Simulation summary

Calculations on the reaction Zn-O + NH3 → Zn-NH2 + H-O of one molecule with one Zn-O bond in amorphous Zn2SiO4 (at one 2.01 Å bond picked for a low transition state and for a low product, with the attacked Zn bonded to 4 O, and the leaving O to 1 Si and 2 Zn at angles of 94° and 143° to the bond, at the transition state) with r2SCAN+rVV10 (remark: a learned potential made the glass; other bonds change too; leaves out any barrier to the bond's final parting) yield a Bader charge of the attacked Zn of 1.33 e, a Bader charge of the leaving O of -1.48 e, a Bader charge of the molecule's N of -1.38 e and a Bader charge of the transferred H of 0.62 e.